At the r2SCAN level, an interstitial molybdenum atom in luzonite Ga3AlAs4 (an ordered alloy) (remark: the spin is unsure; a lower state may be missing) shows a N_unpaired (q = +2) of 2, a N_unpaired (q = +1) of 1, a N_unpaired (q = 0) of 0.0, a local magnetic moment on the Mo atom in charge state +2, within its PAW sphere of 1.42 μ_B and a local magnetic moment on the Mo atom in charge state +1, within its PAW sphere of 0.72 μ_B. According to r2SCAN, an interstitial palladium atom in α-TeO2 (remark: the spin is unsure; a lower state may be missing) has a N_unpaired (q = +4) of 0.0, a N_unpaired (q = +3) of 1, a N_unpaired (q = +2) of 0.0, a N_unpaired (q = +1) of 1, a N_unpaired (q = 0) of 0.0 and a local magnetic moment on the Pd atom in charge state +3, within its PAW sphere of 0.48 μ_B.